{"formula": "reaction of MoO₂Cl₂ gas with 3 HCOOH gas to form solid molybdenum, 3 CO₂(g), 2 HCl(g) and 2 H₂O(g)", "xc": "RPBE//rev-vdW-DF2", "remark": "this method missed its lab check, putting depositions too far uphill", "reaction energy from total electronic energies [eV]": 0.39, "Δ_rG at 200 °C, p_i = 1 bar for every gas [eV]": -1.53, "Δ_rG at 300 °C, p_i = 1 bar for every gas [eV]": -1.89, "Δ_rG at 400 °C, p_i = 1 bar for every gas [eV]": -2.25}